crystal; case; theory; shortest bond from adsorbate N to surface Cu [Å]; largest change in Si-N bond length on adsorption [Å]; largest change in C-N bond length on adsorption [Å]
Me3SiNMe2/Cu(100) (clean surface); coverage 0.99 × 10¹⁴ cm⁻², molecular state; r2SCAN+rVV10; 2.27; 0.069; 0.027